DFT results

r2SCAN meta-GGA predicts that calcium-doped ZrO2 in the polar Pca2_1 phase, Ca on 3.12% of cation sites with compensating V_O on 1.56% of O sites (stress-free, one quasi-random Zr31CaO63 cell, single domain, axis 1 the long one and 3 along the polarization as counted from fluorite) (remark: not checked against measurements) has a piezoelectric constant d33 of -1.5 pm/V, a piezoelectric constant d31 of -2.9 pm/V, a piezoelectric constant d32 of -3.4 pm/V, a piezoelectric constant d15 of -3.4 pm/V, a piezoelectric constant d24 of 8.5 pm/V and a piezoelectric constant d33,f of a clamped film (along c) of -3.45 pm/V. r2SCAN+rVV10//rev-vdW-DF2 gives CH3 adsorbed on Ru(10-11) (remark: the same calculation in rev-vdW-DF2 missed its lab check) an adsorption energy (negative if bound) of -2.65 eV and a formation energy (against CH4(g) and H2(g)) of -0.31 eV. ωB97X-D3(BJ) gives the product complex of the gas-phase ligand exchange Ir(acac)(CO)2 + AlCl3 → IrCl(CO)2 + Al(acac)Cl2 (singlet; acac: acetylacetonate) a Ir-O distance (bond that the reaction breaks) of 4.72 Å, a Ir-O Mayer bond order (bond that the reaction breaks) of 0.00, a Al-Cl distance (bond that the reaction breaks) of 2.35 Å, a Al-Cl Mayer bond order (bond that the reaction breaks) of 0.62, a Ir-Cl distance (bond that the reaction forms) of 2.37 Å and a Ir-Cl Mayer bond order (bond that the reaction forms) of 0.52. r2SCAN-D4//ωB97X-D3(BJ) predicts that the oxidative addition reaction Co(CH2CHCH2)(CO)2 + H2 → CoH2(CH2CHCH2)(CO)2 in the gas phase (remark: the same calculation in ωB97M-V missed its lab check on transition metals' reaction enthalpies; a species has a lower, rearranged form) has a reaction enthalpy at 298 K of 14.7 kJ/mol. HSE06 on r2SCAN geometries gives Sn on Si's site at the Frank partial of interstitial type in Si [Fd-3m] (Burgers vector 1/3⟨111⟩, line along ⟨110⟩, fault plane (111), core structure: 5/7 ring, with every atom fourfold, one defect per 15.4 Å of line) (remark: not checked against measurements) a most stable charge state (at the core, Fermi level at mid-gap) of 0.00 e and a most stable charge state (in the bulk, Fermi level at mid-gap) of 0.00 e. HSE06 on r2SCAN geometries predicts that an O atom (bonded to 4 In; to 3 In without the defect; 2.69 Å from the defect) at interstitial H (charge -1; as H on metal; nearest metals In at 1.8 Å, In at 2.1 Å, In at 3.1 Å, In at 3.5 Å and In at 3.7 Å) in indium gallium oxide (amorphous, 3 In per 1 Ga) (remark: such values missed their lab check; a learned potential made the glass; usually not the lowest form at this charge) has a quadrupole coupling C_Q of ¹⁷O of 2.80 MHz. HSE06 ΔSCF gives an O atom (bonded to 3 Al at 1.76 to 1.86 Å; 3.2 Å from the defect's centre; 5.2 Å into the amorphous Al2O3 from the interface at the Ga face (0001) of Al0.25Ga0.75N) at an O vacancy (charge +2; 3.9 Å into the amorphous Al2O3 from the interface at the N face (000-1) of Al0.25Ga0.75N) in a stack of Al2O3/Al0.25Ga0.75N(0001) stack (remark: atoms' shifts narrowly missed their lab check; one small model of the interface; the glass has partly ordered; includes a wider rearrangement of the stack; atoms move off their sites) a core-level O 1s binding-energy shift (relative to the same atom without the defect) of 2.54 eV. r2SCAN on r2SCAN+rVV10 geometries predicts that intact adsorbed hexafluorobutadiene on bare (001) surface of C54-TiSi2 (coverage 0.64 per nm²) (remark: the thin slab distorts; the surface is metastable, as it has a lower form; at best metastable, as a reacted form is lower) has a work function with the adsorbate of 3.97 eV. r2SCAN+rVV10 predicts that the reaction N-H* + Ru(EtCp)2 → N-Ru(EtCp)* + EtCpH (Ru(EtCp)2 = bis(ethylcyclopentadienyl)ruthenium) at a full inhibitor layer of HCOOH (bound by HCOOH + NH2* → CHO2* + NH3; 4.3 per nm²), less one molecule per cell, on amorphous Si3N4 with 4.3 NH2 and 4.3 NH per nm² (1.16 nm² cell) (remark: an unconfirmed saddle; one patch of a glass that a learned potential made; the slab has a lower form) has a reacting H-C distance at the transition state of 1.32 Å, a reacting Ru-N distance at the transition state of 2.19 Å, a reacting N-H distance at the transition state of 1.39 Å, a reacting Ru-C distance at the transition state (shortest of 5) of 2.24 Å and a reacting Ru-C distance at the transition state (longest of 5) of 3.19 Å. r2SCAN+rVV10 gives a polar o-phase (Pca21) ZrO2 (011) film with 8 layers of metal ions and vacuum on both sides (polar axis c, with 1 H2O taken up on each face and 1 × (H⁺ taken off on the positive face and H⁺ added on the negative face) per 38 Å² cell) (remark: not checked against measurements; rough, as the bare film leaves this phase) an energy change from the bare film (per cell, taking up H2O, negative if favorable) of -2.735 eV. RPBE on r2SCAN+rVV10 geometries gives a shorted capacitor of tetragonal (P4mm) PbTiO3 (001) between Pt(001) electrodes (16 cation planes thick, ending in TiO2 below and PbO above, fcc Pt strained to fit the film, abrupt single-domain model, polarized away from the top interface) (remark: the same calculation in HSE06 missed its lab check; a band edge is near the Fermi level in r2SCAN+rVV10, so carriers may spill into the film) an electron barrier (interface that the polarization points away from) of 1.02 eV, an electron barrier (interface that the polarization points toward) of -0.03 eV, a hole barrier (interface that the polarization points away from) of 0.71 eV and a hole barrier (interface that the polarization points toward) of 1.76 eV. r2SCAN-D4/SMD//B3LYP-D4 predicts that the solution-phase reaction NH3 + SiH2(SiH3)2 → SiH2(NH2)(SiH3) + SiH4 (solvent: water) (undissociated molecules at 1 mol/L in pure water, no explicit solvent) (remark: checked against only a few measurements) has a Gibbs energy of reaction at 25 °C of -24.5 kJ/mol. ωB97M-V//r2SCAN+rVV10 predicts that the reaction MoO2Cl* + H2 → MoHO2* + HCl on amorphous TiO2 with 4.1 OH per square nanometre, following O-H* + MoO2Cl2 → O-MoO2Cl* + HCl (1.46 nm² cell) (remark: not checked against measurements; one patch of a glass that a learned potential made; the precursor's own reaction is doubtful) has an activation barrier (from the adsorbed state) of 1.41 eV, a transition-state energy (relative to the separated reactants) of 1.35 eV, a reaction energy (from the separated reactants to the adsorbed products) of 0.57 eV, a reaction energy (from the separated reactants to the separated products) of 0.95 eV and a desorption energy of the gaseous product of 0.38 eV. PBE0-D3(BJ)//ωB97X-D3(BJ) gives the gas-phase dissociative electron attachment e⁻ + HfCl4(NCMe) → HfCl3(NCMe) + Cl⁻ (NCMe: acetonitrile) (remark: not checked against measurements) a thermochemical threshold energy at 0 K of 0.98 eV. ωB97M-V//ωB97X-D3(BJ) gives the gas-phase dissociation GeCl3(NHMe)⁺ → GeCl3⁺ + NHMe (remark: not checked against measurements) a dissociation energy at 0 K of 2.73 eV. harmonic transition-state theory on optB88-vdW//rev-vdW-DF2 gives the surface dissociation step Hf(NH)I4* + * → Hf(NH)I3* + I* on Hf/N-terminated HfN(100) (remark: the same calculation in rev-vdW-DF2 missed its lab check on barriers; the program warned about an electronic state) a log10 of the forward rate constant in s⁻¹ (200 °C) of 9.4, a log10 of the forward rate constant in s⁻¹ (300 °C) of 9.9, a log10 of the forward rate constant in s⁻¹ (400 °C) of 10.3 and a log10 of the backward rate constant in s⁻¹ (300 °C, per site at unit coverages) of 1.6.